Simulation summary

Calculations on WFe2Ni (space group I4/mmm) with AM05 yield a theoretical band gap of 0.00 eV.

Calculations on TaMoPt6 (space group P-6m2) with PBEsol yield an E_f of -0.49 eV atom⁻¹.

Calculations on Cd4SSe2Te (space group R3m) (ε_biax = +2% in the (10-10) plane) with HSE06 yield a theoretical direct band gap of 0.608 eV, an E_strained − E_unstrained of 5.326 meV per atom and an avg. in-plane stress (+ = tension) of 1.438 GPa.

With PBEsol, we obtain for Ag3C3N3TeS2 (space group Cm) (remark: doubtful: it relaxed to a cell whose proportions differ from the given one's by over 8%) an E_f of 0.34 eV atom⁻¹.